SOGGA11 run on MnGeN2 (Pna21), Sb substituting for Ge, 1 in 8 finished: total spin magnetic moment of the cell = 0.967 μ_B, maximum atom-resolved spin moment = 4.078 μ_B
r2SCAN+SOC run on intermetallic Sr₂Ag(101) surface (I4/mcm), 10.5 Å film (remark: doubtful: it includes the strain energy of another functional's geometry) finished: surface energy per unit area = 0.45 J/m2
SCAN run on NiAs-type ScTe (P6₃/mmc), Mg-on-Sc substitution, 12.5% Mg finished: mean density of states in a window of roughly ±0.4 eV centred on EF = 0.658 states/eV per atom
HSE06 run on Ba₃SrCa₄Bi₄S₂ (Amm2) finished: E_form = -1.45 eV per atom
SOGGA run on PdSe2, (11-20) film, about 8 Å thick, with Sn for the outermost Pd (remark: doubtful) finished: workfunction = 4.24 eV
HISS run on intermetallic SrAg₂Al₂(100) surface (I4/mmm), 6.5 Å film finished: calculated band gap = 0.00 eV
r2SCAN+rVV10 run on HfRuNiSi₂ (hafnium ruthenium nickel silicide) (I4̄m2), (100) surface, 5.7 Å film finished: workfunction = 4.63 eV
PBEsol run on Sb₄Te₄Se₃S (P1) finished: E_form = -0.12 eV per atom